Sc2FeAg [P4/mmm] was studied in r²SCAN, where its volume equals 17.4 Å³/atom.